{"formula": "tetragonal Sc2MnSnC", "sg": "P4/mmm", "xc": "r2SCAN + SOC", "orbital magnetic moment of manganese with spins along c [μB]": 0.021, "μ_orb of Mn (spins ∥ a) [μB]": 0.009}
{"formula": "monoclinic CoNi2Ir", "sg": "Cm", "xc": "r2SCAN + SOC", "m_L(Co) with the spin axis along [0.20 0 1] [μB]": 0.107, "m_L(Ir) with the spin axis along [0.20 0 1] [μB]": 0.069, "m_L(Co) with the spin axis along [1 0 −0.42] [μB]": 0.087, "m_L(Ir) with the spin axis along [1 0 −0.42] [μB]": 0.070}
{"formula": "orthorhombic V14WFe", "sg": "Cmmm", "xc": "r2SCAN + SOC", "μ_orb of W (spins ∥ a) [μB]": -0.007, "μ_orb of Fe (spins ∥ a) [μB]": 0.035, "orbital moment μ_L of W for b-axis magnetisation [μB]": -0.008, "orbital moment μ_L of Fe for b-axis magnetisation [μB]": 0.041}
{"formula": "tetragonal CrMn2Pt", "sg": "I4/mmm", "xc": "r2SCAN + SOC", "orbital magnetic moment of manganese with spins along c [μB]": 0.018, "orbital magnetic moment of platinum with spins along c [μB]": 0.072, "μ_orb of Mn (spins ∥ a) [μB]": 0.017, "μ_orb of Pt (spins ∥ a) [μB]": 0.054}
{"formula": "tetragonal Mn2FeAlC", "sg": "P4/mmm", "xc": "r2SCAN + SOC", "m_L(Mn) with the spin axis along [0.10 0.10 1] [μB]": 0.013, "m_L(Fe) with the spin axis along [0.10 0.10 1] [μB]": 0.055, "m_orb(Mn) for M ∥ [1 −1 0] [μB]": 0.011, "m_orb(Fe) for M ∥ [1 −1 0] [μB]": 0.039}
{"formula": "MnNi3Cu4", "sg": "C2/m", "xc": "r2SCAN + SOC", "m_L(Mn) with the spin axis along [0.23 −0.75 1] [μB]": 0.018, "m_L(Mn) with the spin axis along [0.03 1 0.25] [μB]": 0.017}
{"formula": "monoclinic NiMnSe4", "sg": "P2/m", "xc": "r2SCAN + SOC", "m_L(Ni) with the spin axis along [1 0 0.07] [μB]": 0.015, "m_L(Mn) with the spin axis along [1 0 0.07] [μB]": 0.028, "orbital moment μ_L of Ni for b-axis magnetisation [μB]": 0.008, "orbital moment μ_L of Mn for b-axis magnetisation [μB]": 0.022}
{"formula": "Sc2MnNi9", "sg": "P4/mmm", "xc": "r2SCAN + SOC", "orbital magnetic moment of manganese with spins along c [μB]": 0.013, "μ_orb of Mn (spins ∥ a) [μB]": 0.012}
{"formula": "orthorhombic NbFeNiRu", "sg": "Pmmm", "xc": "r2SCAN + SOC", "μ_orb of Ni (spins ∥ a) [μB]": 0.007, "μ_orb of Ru (spins ∥ a) [μB]": 0.014}
{"formula": "tetragonal YFe4Zn8", "sg": "I4/mmm", "xc": "r2SCAN + SOC", "orbital magnetic moment of iron with spins along c [μB]": 0.055, "μ_orb of Fe (spins ∥ a) [μB]": 0.057}
{"formula": "tetragonal V2MoRh", "sg": "P4/mmm", "xc": "r2SCAN + SOC", "orbital magnetic moment of rhodium with spins along c [μB]": 0.005, "μ_orb of Rh (spins ∥ a) [μB]": 0.006}
{"formula": "tetragonal RaMn2P2", "sg": "I4/mmm", "xc": "r2SCAN + SOC", "orbital magnetic moment of manganese with spins along c [μB]": 0.006, "μ_orb of Mn (spins ∥ a) [μB]": 0.007}
{"formula": "monoclinic FeNiSi2", "sg": "Cm", "xc": "r2SCAN + SOC", "orbital moment μ_L of Fe for b-axis magnetisation [μB]": 0.012, "m_L(Fe) with the spin axis along [0.71 0 1] [μB]": 0.009, "m_L(Ni) with the spin axis along [0.71 0 1] [μB]": 0.002}
{"formula": "monoclinic C8H18Cl3FeN2O6", "sg": "C2", "xc": "r2SCAN + SOC", "m_L(Fe) with the spin axis along [−0.54 0 1] [μB]": 0.026, "orbital moment μ_L of Fe for b-axis magnetisation [μB]": 0.018}
{"formula": "tetragonal FeRhPtGa", "sg": "I-4m2", "xc": "r2SCAN + SOC", "μ_orb of Ga (spins ∥ a) [μB]": -0.002}
{"formula": "hexagonal Co7Rh", "sg": "P-6m2", "xc": "r2SCAN + SOC", "orbital magnetic moment of rhodium with spins along c [μB]": 0.052, "μ_orb of Rh (spins ∥ a) [μB]": 0.050}
{"formula": "tetragonal CoPd4Pt5", "sg": "P4/mmm", "xc": "r2SCAN + SOC", "orbital magnetic moment of cobalt with spins along c [μB]": 0.082, "m_orb(Co) for M ∥ [110] [μB]": 0.044}
{"formula": "tetragonal FeRh2Pt9", "sg": "P4/mmm", "xc": "r2SCAN + SOC", "orbital magnetic moment of iron with spins along c [μB]": 0.083, "orbital magnetic moment of rhodium with spins along c [μB]": -0.013, "μ_orb of Fe (spins ∥ a) [μB]": 0.083, "μ_orb of Rh (spins ∥ a) [μB]": 0.015}
{"formula": "hexagonal MgFeAl9", "sg": "P6_3/mmc", "xc": "r2SCAN + SOC", "orbital magnetic moment of iron with spins along c [μB]": 0.026, "μ_orb of Fe (spins ∥ a) [μB]": 0.022}
{"formula": "Fe2Pd9Ag", "sg": "P4/mmm", "xc": "r2SCAN + SOC", "orbital magnetic moment of iron with spins along c [μB]": 0.066, "μ_orb of Fe (spins ∥ a) [μB]": 0.063}
{"formula": "hexagonal KCrAlH6", "sg": "P-6m2", "xc": "r2SCAN + SOC", "orbital magnetic moment of chromium with spins along c [μB]": 0.005, "orbital magnetic moment of aluminum with spins along c [μB]": -0.002, "μ_orb of Al (spins ∥ a) [μB]": -0.001}
{"formula": "rhombohedral Ca3VCl8", "sg": "R-3m", "xc": "r2SCAN + SOC", "m_L(V) with the spin axis along [−0.13 0.13 1] [μB]": -0.025}
{"formula": "hexagonal CsMnI3", "sg": "P6_3/mmc", "xc": "r2SCAN + SOC", "orbital magnetic moment of manganese with spins along c [μB]": 0.028, "m_orb(Mn) for M ∥ [120] [μB]": 0.028}
{"formula": "monoclinic Ag2Cr2PS6", "sg": "C2/m", "xc": "r2SCAN + SOC", "orbital moment μ_L of Cr for b-axis magnetisation [μB]": -0.018, "m_L(Cr) with the spin axis along [1 0 −0.12] [μB]": -0.016}
{"formula": "trigonal SrFeRhO6", "sg": "P312", "xc": "r2SCAN + SOC", "orbital magnetic moment of iron with spins along c [μB]": 0.014, "orbital magnetic moment of rhodium with spins along c [μB]": 0.008, "m_orb(Fe) for M ∥ [110] [μB]": 0.002}
{"formula": "Y3HfCo8", "sg": "R3m", "xc": "r2SCAN + SOC", "orbital magnetic moment of hafnium with spins along c [μB]": -0.035, "μ_orb of Hf (spins ∥ a) [μB]": -0.037}
{"formula": "orthorhombic NbFeNi", "sg": "Imma", "xc": "r2SCAN + SOC", "m_L(Nb) with the spin axis along [0 1 0.41] [μB]": -0.001, "m_L(Fe) with the spin axis along [0 1 0.41] [μB]": 0.052, "m_L(Ni) with the spin axis along [0 1 0.41] [μB]": 0.032, "μ_orb of Fe (spins ∥ a) [μB]": 0.054}
{"formula": "MnCrS4", "sg": "P2/m", "xc": "r2SCAN + SOC", "orbital moment μ_L of Mn for b-axis magnetisation [μB]": 0.003, "m_orb(Mn) for M ∥ [301] [μB]": 0.002, "m_orb(Cr) for M ∥ [301] [μB]": -0.018}
{"formula": "monoclinic V2SeS3", "sg": "Pm", "xc": "r2SCAN + SOC", "orbital moment μ_L of Se for b-axis magnetisation [μB]": 0.011, "m_L(Se) with the spin axis along [1 0 0.47] [μB]": 0.010}
{"formula": "orthorhombic Zr2FeSi2", "sg": "Immm", "xc": "r2SCAN + SOC", "orbital magnetic moment of iron with spins along c [μB]": 0.069, "m_L(Fe) with the spin axis along [0.42 1 0] [μB]": 0.074}
{"formula": "La3Ga2CrO9", "sg": "P-3m1", "xc": "r2SCAN + SOC", "m_L(Cr) with the spin axis along [0.02 0.03 1] [μB]": -0.022}
{"formula": "LaFe2AsN", "sg": "Cmcm", "xc": "r2SCAN + SOC", "orbital moment μ_L of Fe for b-axis magnetisation [μB]": 0.066, "orbital magnetic moment of iron with spins along c [μB]": 0.067}